Computed values

Compound	System	Functional	Remark	Result
Si(111), with one F on each top Si atom	etch step (*Si)3Si• + BCl3(g) → (*Si)3SiCl + BCl2(g) (the dangling bond taking Cl from BCl3), 1.15 nm² cell	RPBE//r²SCAN+rVV10	r2SCAN+rVV10 missed its lab check on barriers; semilocal DFT tends to lower or remove radicals' barriers	activation energy Ea, referenced to the adsorbed state 1.08 eV; ETS relative to the separated reactants 1.21 eV; activation energy of the reverse reaction, measured from the adsorbed products 0.08 eV; maximum energy climb along the path through desorption, from any state to a later one 1.21 eV
bare TiN(100) surface	reaction C2H3O2* → CH3* + CO2 at a full inhibitor layer of acetic acid (bound by AcOH → C2H3O2* + ½ H2; 5.6 per nm²), 1.78 nm² periodic slab model	r²SCAN+rVV10	this method missed its lab check on layers' densities and losses; a higher saddle may lie on the way	reaction barrier 2.62 eV
alpha-cristobalite SiO2 (101) surface, single silanol coverage 4.9 /nm²	reaction O-H* + AlMe3 → O-AlMe2* + CH4 (first ligand exchange), 1.63 nm² simulation cell	ωB97M-V//r²SCAN+rVV10 with a CCSD(T) cluster correction	r2SCAN+rVV10 missed its lab check on barriers	Ea (relative to the adsorbed state) 0.64 eV; TS energy vs. separated reactants -0.43 eV; reverse reaction barrier relative to the adsorbed product state 2.23 eV
OH-terminated amorphous Al2O3 (7.2 OH nm⁻²)	reaction O-H* + HfCp2Me2 → O-Hf(C5H5)Me2* + CpH (HfCp2Me2 = bis(cyclopentadienyl)dimethylhafnium), 1.11 nm² periodic slab model	ωB97M-V//r²SCAN+rVV10	r2SCAN+rVV10 missed its lab check on barriers; a lower path may exist; includes a surface proton's move; one patch of a glass that a learned potential made; the slab has a lower form	activation energy Ea referenced to the adsorbed state 1.02 eV
W(110) with 8.0 F/nm² on the terrace	etch step *WOF2 + *F → WOF3(g) (the W is an adatom, and takes F from the terrace), in-plane supercell area: 1.13 nm2	rev-vdW-DF2//r²SCAN+rVV10	not checked against measurements; a higher saddle may lie on the way; the saddle may be that of another motion	energy barrier 0.58 eV; activation energy of the reverse reaction, measured from the adsorbed products 0.69 eV
H-terminated Ge(110) (one H per surface Ge atom)	etch step (*Ge)(*GeH)2GeH + HF(g) + NH3(g) → (*Ge)(*GeH)2GeF + H2(g) + NH3(g) (HF replacing H, with NH3 as the proton's relay), lateral cell size: 1.36 nm²	HSE06-D3(BJ)//r²SCAN+rVV10	r2SCAN+rVV10 missed its lab check on barriers	forward barrier from the adsorbed state 1.52 eV; ETS (relative to separated reactants) 0.67 eV; activation energy of the reverse reaction starting from the adsorbed products 1.23 eV
β-Si3N4(0001) with 6.0 NH2 and 6.0 NH per nm²	reaction N-H* + B2H6 → N-B2H5* + H2 (first ligand exchange), 1.50 nm² cell	RPBE//r²SCAN+rVV10	r2SCAN+rVV10 missed its lab check on barriers; a higher saddle may lie on the way; other bonds change too; the saddle covers only a later part of the step	ΔE‡ (from the start of the path) 1.68 eV; TS energy vs. separated reactants 1.60 eV; reverse reaction barrier relative to the adsorbed product state 1.89 eV
4H-SiC(0001), with one H on each top Si atom	etch step (*C)3SiH + I(g) → (*C)3Si• + HI(g) (I• taking H), 0.98 nm² cell	HSE06-D3(BJ)//r²SCAN+rVV10 with a CCSD(T) cluster correction	this method missed its lab check on barriers; no saddle was found; on the hexagonally stacked one of this polytype's two terraces; semilocal DFT tends to lower or remove radicals' barriers	forward barrier from the adsorbed state 0.99 eV
otherwise clean AlN(10-10)	reaction H* + H* → H2(g) (recombinative desorption) at two bonded surface atoms (Al-H and N-H), 1.23 nm² cell	ωB97M-V//r²SCAN+rVV10	r2SCAN+rVV10 missed its lab check on barriers	activation energy Ea 2.07 eV; reverse reaction barrier relative to the adsorbed product state 0.57 eV
(001)-(2×1) surface of Si with a Ge surface layer one atom thick, clean away from the reaction site	reaction H* + H* → H2(g) (recombinative desorption) at neighbouring atoms of two dimers in one row (Ge-H and Ge-H), 2.36 nm² simulation cell	r²SCAN+rVV10	this method missed its lab check on barriers; a state with two lone dangling bonds may have a lower, spin-polarized form	ΔE‡ (from the start of the path) 1.50 eV; reverse reaction barrier relative to the adsorbed product state 0.55 eV
hydroxylated MgO(111) (bridging OH coverage 13.1 nm⁻²)	reaction O-H* + O-Mg(C5H5)* → (O)2Mg* + CpH (later ligand exchange; following O-H* + MgCp2 → O-Mg(C5H5)* + CpH; the grafted Mg is bonded to one O and two OH of the surface), 0.91 nm² simulation cell	rev-vdW-DF2//r²SCAN+rVV10	r2SCAN+rVV10 missed its lab check on barriers; no saddle was found	activation energy Ea 2.37 eV
amorphous MoO3 with 4.1 OH/nm² (model of the native oxide on Mo)	reaction O-H* + HfCp2Cl2 → O-Hf(C5H5)2Cl* + HCl (HfCp2Cl2 = dichlorobis(cyclopentadienyl)hafnium), 1.46 nm² periodic slab model	HSE06-D3(BJ)//r²SCAN+rVV10	r2SCAN+rVV10 missed its lab check on barriers; from a constrained structure, not a true saddle; one patch of a glass that a learned potential made	activation energy Ea referenced to the adsorbed state -0.02 eV; apparent activation energy relative to the separated reactants -0.76 eV
tetragonal SrTiO3(001) (clean, SrO-terminated)	etch step *OH + *OH → *O + H2O(g) (H2O forming from OH and a neighbouring OH; once the site has reacted with 2 HBr), in-plane supercell area: 1.21 nm2	ωB97M-V//r²SCAN+rVV10	not checked against measurements; a higher saddle may lie on the way; the initial surface may have a lower form; the saddle covers only a later part of the step	energy barrier 0.48 eV; maximum energy climb along the path through desorption, from any state to a later one 1.47 eV
GeS2 glass	reaction Ge-S + HF → Ge-F + H-S of one molecule with one Ge-S bond, for the bond with the lowest-energy transition state found	r²SCAN on r²SCAN+rVV10 geometries	barely checked against measurements; a learned potential made the glass; probably about 0.2 eV too low, to judge by coupled cluster on molecules; the molecule may have easier ways to react; a higher saddle may lie on the way	transition-state energy above the molecule's lowest state beside the bond 0.18 eV
bare Mo(110) surface	reaction HfCp(OMe)3 → Hf(OMe)3* + C5H5* (HfCp(OMe)3 = (cyclopentadienyl)trimethoxohafnium), 1.12 nm² periodic slab model	RPBE//r²SCAN+rVV10	r2SCAN+rVV10 missed its lab check on barriers; from a constrained structure, not a true saddle	activation energy Ea referenced to the adsorbed state 1.22 eV; apparent activation energy relative to the separated reactants 0.82 eV
adsorbate-free m-HfO2(-111)	ligand transfer O* + SOCl2 → O-SOCl* + Cl*, which hands Cl to a top Hf atom (originally bonded to 6 O), in-plane supercell area: 1.31 nm2	r²SCAN+rVV10	not checked against measurements; a higher saddle may lie on the way; the ligand ends on another atom; the saddle covers only a later part of the step	activation energy Ea, referenced to the adsorbed state 0.07 eV; ETS relative to the separated reactants -1.24 eV; overall barrier (largest rise from any state to a later one) 0.07 eV
amorphous TiO2 with 4.1 OH per nm²	reaction O-H* + HfCpCl3 → O-HfCl3* + CpH (HfCpCl3 = trichloro(cyclopentadienyl)hafnium), 1.46 nm² cell	rev-vdW-DF2//r²SCAN+rVV10	r2SCAN+rVV10 missed its lab check on barriers; one patch of a glass that a learned potential made	activation energy Ea referenced to the adsorbed state 1.00 eV; apparent activation energy relative to the separated reactants -0.45 eV